Simulation summary

- MgZn7Se8 [F-43m], Sb on Se's site, an ordered alloy, on the 16e site with 4 Zn neighbours at a mean 2.47 Å: r²SCAN (remark: the spin is unsure) unpaired electron count at charge +1 2, unpaired electron count at charge 0 1, unpaired electron count at charge -1 0.0, μ_Sb in the PAW sphere at defect charge state q = +1 0.44 Bohr magnetons
- InAlP2 [P-4m2], interstitial As: r²SCAN (remark: the spin is unsure; a lower state may be missing) unpaired electron count at charge +3 0.0, unpaired electron count at charge +1 0.0, unpaired electron count at charge 0 1, unpaired electron count at charge -1 0.0, μ_As in the PAW sphere at defect charge state q = 0 0.18 Bohr magnetons
- ordered In0.25Al0.75P [P-43m, No. 215], Hf-for-Al substitution (Hf_{Al}), an ordered alloy: r²SCAN unpaired electron count at charge +1 0.0, unpaired electron count at charge 0 1
- aluminum arsenide, Mn interstitial (Mn_{i}): r²SCAN (remark: a lower state may be missing) unpaired electron count at charge +2 5, unpaired electron count at charge +1 4, unpaired electron count at charge 0 3, μ_Mn in the PAW sphere at defect charge state q = +2 4.07 Bohr magnetons, μ_Mn in the PAW sphere at defect charge state q = +1 3.60 Bohr magnetons, μ_Mn in the PAW sphere at defect charge state q = 0 3.25 Bohr magnetons
- ordered In0.25Al0.75As [P-43m, No. 215], Hf-for-In substitution (Hf_{In}), an ordered alloy: r²SCAN unpaired electron count at charge +1 0.0, unpaired electron count at charge 0 1
- YAG (yttrium aluminum garnet) [Ia-3d, No. 230], C-for-O substitution (C_{O}): r²SCAN unpaired electron count at charge +6 0.0
- ordered Mg0.75Cd0.25Te [P-43m, No. 215], La-for-Mg substitution (La_{Mg}), an ordered alloy: r²SCAN+rVV10 unpaired electron count at charge +1 0.0, unpaired electron count at charge 0 1
- rutile germania, Ag interstitial (Ag_{i}): r²SCAN (remark: the spin is unsure; a lower state may be missing) unpaired electron count at charge +3 0.0, unpaired electron count at charge +2 1, unpaired electron count at charge +1 0.0, μ_Ag in the PAW sphere at defect charge state q = +2 0.43 Bohr magnetons
- ordered Hf0.5Zr0.5O2 [P-1, No. 2], Ba-for-Hf substitution (Ba_{Hf}), an ordered alloy: r²SCAN unpaired electron count at charge 0 0.0, unpaired electron count at charge -1 1, unpaired electron count at charge -2 0.0
- ordered Ga0.125Al0.875N [Cm, No. 8], Pd-for-Ga substitution (Pd_{Ga}), an ordered alloy: r²SCAN (remark: the spin is unsure) unpaired electron count at charge +2 1, unpaired electron count at charge +1 2, unpaired electron count at charge 0 3, unpaired electron count at charge -1 2, unpaired electron count at charge -2 1, unpaired electron count at charge -3 0.0
- zinc-blende GeSi [F-43m], Ca on Ge's site: r²SCAN unpaired electron count at charge +1 1, μ_Ca in the PAW sphere at defect charge state q = +1 0.06 Bohr magnetons
- YAl3N4 [Cm, No. 8], Pd-for-Y substitution (Pd_{Y}), an ordered alloy: r²SCAN (remark: the spin is unsure) unpaired electron count at charge +3 0.0, unpaired electron count at charge +2 1, unpaired electron count at charge -1 2, unpaired electron count at charge -2 1, unpaired electron count at charge -3 0.0, μ_Pd in the PAW sphere at defect charge state q = +2 0.30 Bohr magnetons
- ordered AlSb0.125As0.875 [F-43m, No. 216], H-for-As substitution (H_{As}), an ordered alloy, on the 24g site with 4 Al neighbours at a mean 2.47 Å: r²SCAN unpaired electron count at charge +2 0.0, unpaired electron count at charge 0 0.0, unpaired electron count at charge -1 1, μ_H in the PAW sphere at defect charge state q = -1 0.00 Bohr magnetons
- cadmium telluride, Mo-for-Cd substitution (Mo_{Cd}): r²SCAN+rVV10 (remark: the spin is unsure) unpaired electron count at charge +2 2, unpaired electron count at charge +1 3
- zircon-type hafnium orthosilicate, Pd-for-Si substitution (Pd_{Si}): r²SCAN (remark: the spin is unsure) unpaired electron count at charge -4 0.0, μ_Pd in the PAW sphere at defect charge state q = +1 0.38 Bohr magnetons, μ_Pd in the PAW sphere at defect charge state q = -1 0.56 Bohr magnetons, μ_Pd in the PAW sphere at defect charge state q = -3 0.68 Bohr magnetons
- dysprosia [Ia-3, No. 206], F interstitial (F_{i}): r²SCAN (remark: a lower state may be missing) unpaired electron count at charge +1 0.0